| crystal | symmetry | case | method | result |
|---|---|---|---|---|
| Al | Fm-3m | Mn_Al–F_Al pair (with F off-center), 108-site cell, d_pair = 4.26 Å, site-to-site distance 2.82 Å, no host neighbors in common, CN(F–Al) = 3 | r2SCAN | closest F-Al contact 1.94 Å; offset Δr(F) from the lattice site 1.57 Å |
| Al3Sc | Pm-3m | interstitial F, most stable site, F next to 3 Al and 1 Sc | r2SCAN | closest F-Al contact 1.94 Å; closest F-Sc contact 2.21 Å; d(F–nearest ideal Al site) 1.69 Å |